First-principles data

* hydroxylated monoclinic HfO2(001), with 7.6 bridging OH per nm², N atom (in C6H18N3Sn; bonded to 2 C and Sn; one of 2 alike) of the adsorbed product of the step O-H* + Sn(NMe2)4 → O-Sn(NMe2)3* + HNMe2, coverage 0.95 per nm²: HSE06 ΔSCF on r2SCAN+rVV10 geometries (remark: not checked against measurements; the product may have lower forms) core-level N 1s binding-energy shift (relative to N bonded to 2 C and Sn in gaseous Sn(NMe2)4) -1.02 eV